Calculated properties

hexagonal CaZn5 in P6/mmm was studied in LDA, where its E_f equals -0.3 eV atom⁻¹. As measured, it has a formation enthalpy of -0.2386 eV/atom (ξ).
Within optB88-vdW, In6NI3 in Fm-3m (remark: doubtful: it includes the strain energy of another functional's geometry) is found to have an E_f of 0.0 eV atom⁻¹.
monoclinic Li3Ni4NbO8 in C2/m (spins ferromagnetic) was studied in PBE, where its E_f equals -1.5 eV atom⁻¹.
Within r²SCAN+rVV10, hexagonal ordered Pt2Ge0.5Si0.5 in P-6m2 is found to have an E_f of -0.3 eV atom⁻¹.
Within PBE, monoclinic ordered Hf0.5Zr0.5Si2 in P2/c is found to have an E_f of -0.6 eV atom⁻¹.
Within PBE, Hf4CN2 in I-4m2 is found to have an E_f of -1.2 eV atom⁻¹.
Within r²SCAN+rVV10, monoclinic TaW2Mo in C2/m (C2/m order with 67% unlike pairs) (remark: doubtful: it includes the strain energy of another functional's geometry) is found to have an E_f of -0.1 eV atom⁻¹.
Within PBEsol, MgZr2N3I in P4/mmm is found to have an E_f of -1.3 eV atom⁻¹.